Simulation summary

crystal & space group & functional & result \\
\hline
TaSbO5 & Cc & MACE-MPA-0 (machine-learned potential) & shear modulus (Hill average) 79.87 GPa; Young's modulus (Hill average) 197.4 GPa; highest zone-centre vibration of the computed cell 907.4 cm⁻¹; Poisson's ratio (Hill average) 0.236; longitudinal speed of sound in a polycrystal 5.576 km/s; transverse speed of sound in a polycrystal 3.279 km/s \\
HgZnS2 & P3m1 & PET-MAD-S 1.6 (machine-learned potential) & shear modulus (Hill average) 20.31 GPa; Young's modulus (Hill average) 54.99 GPa; elastic constant C11 85.69 GPa; elastic constant C12 48.63 GPa; elastic constant C13 44.81 GPa; elastic constant C33 122.1 GPa \\